Calculated properties

SnSi2O6 (C2) by PBE => avg. distance from Si to its 4 NNs 1.636 Å